Within r²SCAN, interstitial H near the interface of nitrided SiO2 on 4H-SiC(11-20) (3.8 Å into the amorphous SiO2 from interface 2, bonded to 1 N at charge +1, bonded to 1 Si at charge -1) (remark: one site in one model; its depth differs with its charge; the same calculation in HSE06 missed its lab check) is found to have an effective correlation energy U (charge 0) of -2.70 eV.
a peroxide-type STH defect (q = +2) in a-InGaZnO₄ (270 K/ps quench) (on atoms within a few Å of an O site at the top of the valence band, originally bonded to Zn at 1.84 Å, Ga at 1.89 Å, Zn at 1.92 Å) was studied in DD-PBE0 (remark: a learned potential made the glass; not checked against measurements, and a related check on crystals missed; a single hole may be bound too weakly; one site in one model), where its effective correlation energy U equals -0.09 eV.
Within HSE, the N_O defect in a-In-Ga-Zn-O with a cation ratio of In:Ga:Zn = 10:1:1 (at an O site originally bonded to In at 2.15 Å, In at 2.15 Å, In at 2.21 Å, In at 2.21 Å) (remark: a learned potential made the glass; not checked against measurements, and a related check on crystals missed; a single hole may be bound too weakly; one site in one model) is found to have an effective correlation energy U of -0.11 eV.
Within TASK, oxygen interstitial near the heterointerface of an amorphous Al₂O₃ film on amorphous InGa₃Zn₂O₈ (1.2 Å into the amorphous Al2O3 from interface 2, bonded to 1 Ga + 1 O + 1 Zn at charge +2, bonded to 2 Al + 1 Zn at charge -2) (remark: one site in one model; not converged with the cell's size; its depth differs with its charge; the same calculation in HSE06 missed its lab check) is found to have an effective correlation energy U (charge +1) of 0.45 eV and an effective correlation energy U (charge 0) of 1.60 eV.
Within HISS, a Ga vacancy near the interface of Al2O3 on GaN(0001) (4.2 Å into the GaN from interface 2, the N face, (000-1), of GaN against Al2O3, at a site bonded to 4 N) (remark: one site in one model; the defect moves or rebonds away from this site; includes a wider rearrangement of the stack; not converged with the cell's size; an unsure charge correction; the same calculation in HSE06 missed its lab check) is found to have an effective correlation energy U (charge +3) of 1.09 eV.
a self-trapped hole center in a-Ga₂O₃ (peroxide configuration, q = +2) (on atoms within a few Å of an O site at the top of the valence band, originally bonded to Ga at 1.84 Å, Ga at 1.92 Å, Ga at 2.11 Å) was studied in HSE (remark: a learned potential made the glass; not checked against measurements, and a related check on crystals missed; a single hole may be bound too weakly; one site in one model; a lower form of another sort isn't counted), where its effective correlation energy U equals -0.97 eV.
Within r²SCAN, an N vacancy close to the interface between SiO₂ and the underlying Si₃N₄ (3.1 Å into the amorphous Si3N4 from interface 1, at a site bonded to 3 Si) (remark: one site in one model; the same calculation in HSE06 missed its lab check) is found to have an effective correlation energy U (charge +2) of -0.33 eV, an effective correlation energy U (charge +1) of 1.67 eV and an effective correlation energy U (charge 0) of 0.84 eV.
interstitial H near the SiO₂/Si(111) interface (2.5 Å into the Si from interface 2, bonded to 2 Si at charge +1, bonded to 1 Si at charge -1) was studied in TASK (remark: one site in one model; the same calculation in HSE06 missed its lab check), where its effective correlation energy U (charge 0) equals 0.03 eV.